The recoil ejection of TiH from the surface of (100)-oriented TiN with 11.2 × 10¹⁴ hydrogen atoms/cm² added to its bare surface (outward-normal kick to the whole TiH group, 4 Ti-N and 1 Ti-H bonds to the surface, Ti 2.67 Å below the highest atom, 0.71 nm² cell, 0 K) was studied in r2SCAN, where its mean Bader charge on the bonded N neighbors before the kick equals -1.73 e.